Calculated properties

[r2SCAN+rVV10] C3H10N9NaO5 (space group Pc, monoclinic): electron effective mass along the b axis = 6.8 mₑ
[r2SCAN+rVV10] AsCdRb (space group P6_3/mmc, hexagonal): effective mass of electrons in the (001) plane = 0.023 mₑ, electron effective mass along the c axis = 0.35 mₑ
[r2SCAN+rVV10] La3Rb3Se8Zr (space group R-3m, rhombohedral): effective mass of electrons in the (001) plane = 0.62 mₑ, electron effective mass along the c axis = 2.1 mₑ
[DFT-r2SCAN] N3Na3Tc (space group P2_1/c, monoclinic): electron effective mass m* parallel to the reciprocal axis a* = 2.7 mₑ, electron effective mass along the c axis = 5.6 mₑ, electron effective mass along the b axis = 11 mₑ